Simulation summary

unsupported (100) nanosheet comprising 6 cationic layers of m-ZrO2 (P21/c), surface loading of 1 H2O for every 28 Å² of each face by HSE06 on r2SCAN+rVV10 geometries (remark: not checked against measurements; sensitive to the arrangement of H; the k-mesh can miss a band edge) → electron affinity (from the bulk band edge, mean of both faces) 2.46 eV
a free-standing (-101) film of 7 cation layers cut from monoclinic (P21/c) Hf0.5Zr0.5O2, Hf and Zr in alternate planes, bare by one-shot HSE06 on r2SCAN+rVV10 orbitals and geometries (remark: not checked against measurements; the k-mesh can miss a band edge) → electron affinity (from the bulk band edge, mean of both faces) 1.99 eV